crystal, functional, remark, result
the reaction CH3C(C)C(CH)(CH3)O* → CH3C(C)C(C)(CH3)O* + H* on Ru(0001), harmonic transition-state theory on optB88-vdW//rev-vdW-DF2, the same calculation in rev-vdW-DF2 missed its lab check on barriers, "log10 of the forward rate constant in s⁻¹ (200 °C) 10.7; log10 of the forward rate constant in s⁻¹ (300 °C) 11.2; log10 of the forward rate constant in s⁻¹ (400 °C) 11.5; log10 of the backward rate constant in s⁻¹ (300 °C, per site at unit coverages) 7.5"
reaction Mo(CH2CHCH2)Cp(CO)2* → Mo(CH2CHCH2)(CO)2* + (Cp)* on Mo(321), harmonic transition-state theory on RPBE//rev-vdW-DF2, "the barrier may be far too high, as the path may not begin at the reactant's lowest pose", "log10 of the forward rate constant in s⁻¹ (200 °C) 9.4; log10 of the forward rate constant in s⁻¹ (300 °C) 10.3; log10 of the forward rate constant in s⁻¹ (400 °C) 11.0; log10 of the backward rate constant in s⁻¹ (300 °C, per site at unit coverages) -8.4; log10 of the reaction probability per collision from the gas (300 °C) 0.0"